DFT results

formula & space group & case & method & result \\
\hline
LiMoO2 & P-1 & - & HSE06 hybrid DFT & total magnetic moment per atom 0.00 μ_B/atom \\
Ta2Mo4C3N3 & Pmm2 & spin-orbit: if heavy & the bands' velocities (r2SCAN, with PBEsol's spin-orbit correction) & Drude plasma frequency from r2SCAN, SOC-corrected where applicable 2.78 eV \\